Na/CdZnTe2(110) / r2SCAN meta-GGA / interface energy E_int -2.91 J/m2
Al/Si(100) / r2SCAN meta-GGA / interface energy E_int 1.01 J/m2
Au/AlGaAs2(001) / r2SCAN meta-GGA / interface energy E_int 0.478 J/m2
Au/CdTe(001) / r2SCAN meta-GGA / interface energy E_int 0.688 J/m2
TaC/BeTe(110) / r2SCAN meta-GGA / interface energy E_int 1.50 J/m2
NiSi/AlGaAs2(110) / r2SCAN meta-GGA / interface energy E_int 1.30 J/m2
NiAs/AlSb(001) / r2SCAN meta-GGA / interface energy E_int 0.672 J/m2
CoSi/CdZnTe2(110) / r2SCAN meta-GGA / interface energy E_int 1.92 J/m2
Pd/ZnS(110) / r2SCAN meta-GGA / interface energy E_int 0.736 J/m2
Pb/CdZnTe2(001) / r2SCAN meta-GGA / interface energy E_int 0.282 J/m2
Pt3Si on Ge(111) / r2SCAN meta-GGA / interface energy E_int -0.101 J/m2
Mo2C/InGaAs2(001) / r2SCAN meta-GGA / interface energy E_int 1.47 J/m2